Te8S (space group C2), temperature: 900, bands: hse06, carriers: electrons, doping: 19 | AMSET without the carriers' screening of phonons (r2SCAN's bands fitted to HSE06's, with spin-orbit coupling) | relative contribution of polar optical phonons to electron scattering in the pure crystal at 900 K: 72 % | polar optical phonon scattering rate of electrons in the pure crystal at 900 K: 84.2 per ps | AMSET-predicted Seebeck coefficient α at 900 K for 10¹⁹ cm⁻³ electron doping: -464 uV/K
Te2Se (space group C2), temperature: 900, bands: hse06, carriers: electrons, doping: 19 | AMSET without the carriers' screening of phonons (r2SCAN's bands fitted to HSE06's, with spin-orbit coupling) | relative contribution of polar optical phonons to electron scattering in the pure crystal at 900 K: 66 % | polar optical phonon scattering rate of electrons in the pure crystal at 900 K: 51.4 per ps | AMSET-predicted Seebeck coefficient α at 900 K for 10¹⁹ cm⁻³ electron doping: -352 uV/K